optB88-vdW//r2SCAN+rVV10 gives the reaction Hf(NMe2)4 → HfC8H24N4(H)* (in which the surface's O-H bond parts, with what it took from the surface in brackets; Hf(NMe2)4 = tetrakis(dimethylamido)hafnium) at a full inhibitor layer of 1,2-ethanedithiol (bound by ethanedithiol + OH* → C2H5S2* + H2O; 3.3 per nm²), less one molecule per cell, on amorphous HfO2 with 6.7×10¹⁴ OH/cm² (in-plane cell area 1.19 nm²) (remark: not checked against measurements; one patch of a glass that a learned potential made) a final-state energy with products adsorbed, relative to reactants at infinite separation of -2.03 eV.